{"compound": "SnSi4C5", "space_group": "No. 156", "method": "RPBE", "calculated largest gap near E_F [eV]": 0.721, "calculated occupied-unoccupied gap [eV]": 0.721}